HSE06 run on InAl5As5Sb in Pm finished: calculated maximum gap around the Fermi energy = 1.410 eV, calculated energy separation between the highest filled and lowest empty states = 1.410 eV
DSH run on CsLiMgS2 in C2/m, #12, neutral vacancy on the Mg sublattice (V_Mg), 30-atom supercell finished: calculated maximum gap around the Fermi energy = 2.998 eV, cell spin magnetic moment = 2 μB, maximum local spin moment = 0.491 μB
DD-RSH-CAM run on zinc-blende GaN finished: calculated maximum gap around the Fermi energy = 3.491 eV, calculated energy separation between the highest filled and lowest empty states = 3.491 eV; vs measured: band gap = 3.23 eV (β, 300 K, direct)
r2SCAN run on BaCu2O2 in I41/amd, #141, S substitutional on O (S_O), 1 in every 12 substituted finished: calculated maximum gap around the Fermi energy = 1.658 eV, calculated energy separation between the highest filled and lowest empty states = 1.658 eV
LDA run on ordered Sc0.75Al0.25N in P2/m, #10, neutral vacancy on the N sublattice (V_N) (site 4 of 6), 32-atom supercell finished: calculated maximum gap around the Fermi energy = 0.247 eV, calculated energy separation between the highest filled and lowest empty states = 0.000 eV
r2SCAN run on Ba3NiO4 in R-3c, #167, Nb substitutional on Ni (Nb_Ni), 1 in every 4 substituted (remark: doubtful: the run may have ended in a false, metastable or unconverged electronic or spin state) finished: calculated maximum gap around the Fermi energy = 1.074 eV, calculated energy separation between the highest filled and lowest empty states = 0.000 eV
r2SCAN run on CaTeO4 in Pbcn, #60, S substitutional on O (S_O) (next to 2 Te), 1 in every 32 substituted (remark: doubtful: the cell isn't fully relaxed) finished: calculated maximum gap around the Fermi energy = 2.767 eV, calculated energy separation between the highest filled and lowest empty states = 2.767 eV
PBEsol run on Cd3Hg3S5Se in P1, #1, Al substitutional on Hg (Al_Hg) (site 1 of 3), 1 in every 9 substituted finished: calculated maximum gap around the Fermi energy = 0.211 eV, calculated energy separation between the highest filled and lowest empty states = 0.000 eV